chalcopyrite ZnGeAs2 in I-42d, P substituting for Zn, 1 in 16 by DFT (r2SCAN) (remark: doubtful) => substitution energy E_sub 3.26 eV